compound, space group, theory, average electron effective mass [m₀]
Mn3SeS2, Immm, r²SCAN+rVV10, 1.60